Calculated properties

Cu3In2Pd3 (Pmmm, orthorhombic), germanium atom occupying an indium lattice site, sublattice concentration 1/8 by r²SCAN => substitution energy E_sub 0.59 eV
Ga6NSbP2As2 (Pm) by r²SCAN => ρ 5.120 g cm⁻³, average nearest-neighbor distance 2.266 angstrom, a-axis length 6.766 angstrom, unit-cell edge length b 3.874 angstrom, unit-cell parameter c 9.476 angstrom, interaxial angle β in the conventional cell 90.06 °
Cd2Mn3O8 (C2/m, monoclinic), (110) surface, 10.0-Å-thick slab by HISS (remark: not the ground state) => calculated electronic band gap 3.35 eV
Pb7STe6 (P-1, triclinic), indium atom occupying a lead lattice site (site 4 of 4), sublattice concentration 1/14 by MACE-MPA-0 (machine-learned potential) => substitution energy E_sub 0.37 eV
CsCl-type PdSc, gold atom occupying a palladium lattice site, sublattice concentration 1/16 by optB88-vdW (remark: doubtful: it includes the strain energy of another functional's geometry) => substitution energy E_sub 0.16 eV
Ba2CaLaTe4 (P2/m) by PBEsol => N(E) within ~0.4 eV of E_F 0.338 states/eV per atom, G_Hill 21.80 GPa, Young's modulus E in the Hill approximation 55.51 GPa, Poisson's ratio (Voigt–Reuss–Hill average) 0.273, aggregate compressional wave velocity V_P 3.555 km s⁻¹, polycrystalline shear wave velocity 1.987 km s⁻¹
As2GeSr2 (P21/c, monoclinic) by PBEsol => onset energy of strong light absorption (abs. coeff. 10/μm) 1.254 eV, reflectance (589 nm) 43.32 %, extinction coefficient k at 589 nm 1.915, index of refraction at 193 nm 1.242, extinction coefficient k at 193 nm 1.999
Sr4Ca3Zn2 (C2/m), (010) surface, 8.5 Å film by WC => N(E) within ~0.2 eV of E_F 0.914 states/eV per atom